Computed values

With r2SCAN on r2SCAN+rVV10 geometries, we obtain for a Cl atom (bonded to Cl, and to N and Hf of the surface) of intact adsorbed Cl2 on amine-functionalized monoclinic HfO$_2$(001) bearing 3.8 bridging NH$_2$ and 3.8 bridging OH groups per square nanometer (surface concentration Γ = 0.95 nm⁻²) (remark: the surface is metastable, as it has a lower form; at best metastable, as a reacted form is lower; a bond of the surface opens; less sure, as electrons probably drifted into a level that the hole pulls down) a Cl Bader charge (core-hole state, incl. hole charge) of 0.30 e and a Bader electrons gained by the adsorbate upon core-hole creation (overestimates the charge transfer) of 0.40.